Computed values

ωB97X-D3(BJ) gives gaseous BCl2(iPr-amd) (name: dichloro(N,N'-diisopropylacetamidinato)borane) a Hirshfeld partial charge on boron of 0.12 e, a Hirshfeld charge per Cl atom of -0.17 e and a Hirshfeld charge on the N,N'-diisopropylacetamidinato ligand of 0.22 e.